DFT results

OH-terminated α-cristobalite SiO₂(101), 4.9 single SiOH/nm², reaction O-H* + SiMe3Cl + H2O → O-SiMe3* + HCl + H2O (first ligand exchange), lateral cell area of 1.63 nm² by RPBE//r2SCAN+rVV10 (remark: r2SCAN+rVV10 missed its lab check on barriers) => backward barrier, largest climb from a minimum to a saddle 1.09 eV